Computed values

1. cubic BaSnO3 in Pm-3m, at 5 GPa: r²SCAN+D3(BJ) electron effective mass 0.21 m_e [lab value: BaSnO3 (cubic perovskite, Pm-3m): electron mass 0.19 m_e (film, 1.6e+19 carriers per cm³, n-type, at or below this carrier density)]
2. In3P2As in I-4m2: PBEsol (remark: doubtful: the gap is so narrow that the bands may be inverted) electron effective mass 0.02 m_e
3. zincblende CdTe, at a pressure of 3 GPa: r2SCAN electron effective mass 0.10 m_e [lab value: CdTe (zincblende, F-43m) at ambient pressure: electron mass 0.11 m_e (300 K)]
4. MgZn2S3 in P3m1: PBEsol electron effective mass 0.19 m_e
5. B1 CaO, +1.6% [111] uniaxial strain: PBE electron effective mass 0.59 m_e [lab value: unstrained CaO (phase not stated): electron mass 0.68 m_e (700 to 800 K, polaron, Hall mobility)]
6. cuprite Cu2O, under biaxial strain of +1% in the (001) plane, other dimensions fixed: PBEsol electron effective mass 0.93 m_e [lab value: unstrained Cu2O (cuprite, Pn-3m): electron mass 0.99 m_e (polaron mass, before polaron correction)]
7. wurtzite SiGe in P63mc, -0.8% biaxial strain in the (0001) plane: PBEsol (remark: doubtful) electron effective mass 0.25 m_e
8. AlBN2 in P-4m2, under +3% shear between [001] and [100]: TPSS electron effective mass 0.41 m_e
9. cubic BAs in F-43m, at a pressure of 7.5 GPa: PBE electron effective mass 0.29 m_e
10. niningerite (MgS), (001) plane strained biaxially by +2%: PBEsol electron effective mass 0.35 m_e
11. Al2AsP in P-4m2: r2SCAN electron effective mass 0.30 m_e
12. rocksalt BaS in Fm-3m, (001) plane strained biaxially by -2%: PBEsol (remark: doubtful) electron effective mass 0.40 m_e